Simulation summary

According to r²SCAN-D4 on a saddle from the learned potential OrbMol-v2, the gas-phase ligand exchange Ir(hfac)(CO)2 + Si2H6 → IrH(CO)2 + CF3C(O)CHC(CF3)OSiH2SiH3 (hfac: hexafluoroacetylacetonate) (remark: not checked against measurements; DFT didn't confirm this saddle) has a ΔE_el(separated reactants → TS) for step 2 of 2 on the singlet potential energy surface of 97.2 kJ mol⁻¹. According to r²SCAN-D4 on a saddle from the learned potential OrbMol-v2, the gas-phase protolysis Ta(CH3)3Cl2 + N2H4 → Ta(NH2NH)(CH3)3Cl + HCl (remark: not checked against measurements; DFT didn't confirm this saddle) has a ΔE_el(separated reactants → TS) for step 1 of 2 on the singlet potential energy surface of -13.8 kJ mol⁻¹. At the PW6B95-D3(BJ) on a saddle from the learned potential OrbMol-v2 level, the gas-phase protolysis Ru(acac)2(CO)2 + HCOOH → Ru(HCOO)(acac)(CO)2 + Hacac (Hacac: acetylacetone (enol), acac: acetylacetonate) (remark: not checked against measurements; DFT didn't confirm this saddle) shows an electronic energy of the singlet transition state relative to the separated reactants of 20.9 kJ mol⁻¹. According to ωB97M-V on a saddle from the learned potential OrbMol-v2, the gas-phase ligand exchange TaCp(CO)4 + Al(CH3)3 → Ta(CH3)(CO)4 + Al(CH3)2Cp (remark: not checked against measurements; DFT didn't confirm this saddle) has an electronic energy of the singlet transition state relative to the separated reactants of 263.3 kJ mol⁻¹. According to r²SCAN-D4 on a saddle from the learned potential OrbMol-v2, the gas-phase insertion of Cu(acac) into CH4 to form CuH(acac)(CH3) (acac: acetylacetonate) (remark: not checked against measurements; DFT didn't confirm this saddle) has an E(TS) − E(separated reactants), triplet path of 284.4 kJ mol⁻¹. At the ωB97M-V on a saddle from the learned potential OrbMol-v2 level, the gas-phase oxidative addition MoI4 + HI → MoHI5 (remark: not checked against measurements; DFT didn't confirm this saddle) shows an electronic energy of the singlet transition state relative to the separated reactants of 121.9 kJ mol⁻¹. According to PBE0-D3(BJ) on a saddle from the learned potential OrbMol-v2, the gas-phase protolysis Rh(C2H4)2(acac) + HI → Rh(C2H4)2I + Hacac (Hacac: acetylacetone (enol), acac: acetylacetonate) (remark: not checked against measurements; DFT didn't confirm this saddle) has an electronic energy of the singlet transition state relative to the separated reactants of 3.5 kJ mol⁻¹. According to PBE0-D3(BJ) on a saddle from the learned potential OrbMol-v2, the gas-phase ligand exchange RuHF4 + BH3 → RuH2F3 + BH2F (remark: not checked against measurements; DFT didn't confirm this saddle) has a transition-state electronic energy relative to the separated reactants (doublet path, step 2 of 2) of -44.6 kJ/mol. According to PBE0-D3(BJ) on a saddle from the learned potential OrbMol-v2, the gas-phase ligand exchange Rh(acac)(cod) + AlH(CH3)2 → RhH(cod) + Al(acac)(CH3)2 (acac: acetylacetonate, cod: 1,5-cyclooctadiene) (remark: not checked against measurements; DFT didn't confirm this saddle) has a ΔE_el(separated reactants → TS) for step 2 of 2 on the singlet potential energy surface of -121.0 kJ mol⁻¹.